Formula, Symmetry, Theory, Result
Sc4CSe3, I4/mmm, r²SCAN, states at the Fermi level per eV per atom of its element (Sc 3d) 0.83; states at the Fermi level per eV per atom of its element (C 2p) 0.069; states at the Fermi level per eV per atom of its element (Se 4p) 0.044
Au₂GaGe, No. 160, r²SCAN, states at the Fermi level per eV per atom of its element (Au 5d) 0.10; states at the Fermi level per eV per atom of its element (Ga 4s) 0.14; states at the Fermi level per eV per atom of its element (Ga 4p) 0.35; states at the Fermi level per eV per atom of its element (Ge 4s) 0.10; states at the Fermi level per eV per atom of its element (Ge 4p) 0.54
Ba₂Pt₂In, No. 15, r²SCAN, states at the Fermi level per eV per atom of its element (Ba 5d) 0.28; states at the Fermi level per eV per atom of its element (Pt 5d) 0.14; states at the Fermi level per eV per atom of its element (In 5s) 0.023; states at the Fermi level per eV per atom of its element (In 5p) 0.46
Ti3Pd5, Ibam, r²SCAN, states at the Fermi level per eV per atom of its element (Ti 3d) 1.13; states at the Fermi level per eV per atom of its element (Pd 4d) 0.16